omega-phase Ti; r2SCAN; density of states within about 0.4 eV of the Fermi level: 1.025 states/eV per atom
Sc4ZrN4 [I4/m], Bi substituting for Sc, 1 in 16; HSE06; density of states within about 0.4 eV of the Fermi level: 0.280 states/eV per atom
Hg₃Pd₄Ta₂ [C2/m, monoclinic]; vdW-DF; density of states within about 0.4 eV of the Fermi level: 0.646 states/eV per atom
CuMg₂ [Fddd, orthorhombic], neutral Mg vacancy (site 1 of 2), periodic cell with 36 atoms; PBEsol; density of states within about 0.4 eV of the Fermi level: 0.335 states/eV per atom
AgGaLa₆ [C2/m, monoclinic], Cu substituting for Ag, site fraction 1/4; HSE06; density of states within about 0.4 eV of the Fermi level: 1.015 states/eV per atom
PdPt₂Si₄ [R3̄m, rhombohedral]; optB86b-vdW; density of states within about 0.4 eV of the Fermi level: 0.322 states/eV per atom
N₈Ti₃Zr₅ [P2/m, monoclinic], neutral Ti vacancy (site 3 of 3), periodic cell with 32 atoms; PBEsol; density of states within about 0.4 eV of the Fermi level: 0.325 states/eV per atom
YbIr2 [Fd-3m]; rSCAN; density of states within about 0.4 eV of the Fermi level: 0.807 states/eV per atom
Co₇Ru₅ [P6̄m2, hexagonal], Fe substituting for Co (site 2 of 4), doped with 4.76% iron; r2SCAN; density of states within about 0.4 eV of the Fermi level: 0.991 states/eV per atom; spin polarisation near the Fermi level: -27.95 %; net spin moment of the cell: 37.29 μB; largest spin moment on one atom: 3.007 μB
C₃N₅Ta₃W₅ [Pm, monoclinic], neutral N vacancy (site 1 of 5), periodic cell with 32 atoms; PBEsol; density of states within about 0.4 eV of the Fermi level: 0.466 states/eV per atom
SrCa11 [P4/mmm]; PBEsol; density of states within about 0.4 eV of the Fermi level: 1.192 states/eV per atom
IrPd₅ [P6̄m2, hexagonal]; HSE06; density of states within about 0.4 eV of the Fermi level: 1.280 states/eV per atom